DFT results

According to HSEsol, the (11-20) In2AlP2As surface in P3m1, no. 156 (4.1 Å slab) has an ionization potential of 5.96 eV.

At the MACE-MPA-0+D3(BJ) (machine-learned potential) level, ordered InSe0.5S0.5 in P63mc, no. 186 (remark: without LO-TO splitting) shows a highest Γ-point phonon frequency of 276 cm-1.

At the DFT-PBEsol level, V2FeCo5N2 in Fmmm, no. 69 shows an average nearest-neighbor distance around Co (CN = 2) of 2.123 Å.

At the rev-vdW-DF2 level, the (100) surface of Nb2Mo3 in C2/m (6.5 Å film) shows a DOS near E_F (about ±0.2 eV) of 1.188 states/eV per atom.

At the DFT (LDA) level, TaWMoAs2P in Cm, no. 8 shows a DOS near E_F (about ±0.4 eV) of 0.445 states/eV per atom and an alloy formation enthalpy from the Amm2 parent compounds TaWMoP3 and TaWMoAs3 of 18.17 meV per atom.

According to PET-OMat-S (machine-learned potential), Sc6AlIn3N10 in Amm2, no. 38 has a highest Γ-point phonon frequency of the simulation cell of 640.2 cm-1 and an alloy formation enthalpy from the I4/mmm parent compounds Sc3In2N5 and Sc3Al2N5 of 11.55 meV per atom.

According to mBJ, Sn substituting for As in InAlAsP in P3m1, no. 156 (on 1 of 9 sublattice sites) has a largest on-site spin moment of 0.232 Bohr magnetons.

At the DFT-r2SCAN level, the (001) rock-salt lead selenide surface (6.2 Å slab) shows a surface energy of 0.16 J/m2.